| Crystal | Space group | Case | Theory | Remark | Average inverse phonon lifetime due to defects at 0.5 THz [ns⁻¹] | Average inverse phonon lifetime due to defects at 1 THz [ns⁻¹] |
|---|---|---|---|---|---|---|
| rhombohedral zinc indium gallium oxide ZnInGaO4 | R3m | point defect Si(Zn), ordered model, charge +2, no free-carrier scattering, 1e20 defects/cm³ | PBEsol (partly with r2SCAN force constants) + T-matrix and Boltzmann transport | the same calculation in r2SCAN missed its lab check on dopants that give free carriers; the defect's scattering is probably a little low; the real, disordered material conducts heat much less well | 0.077 | 1.9 |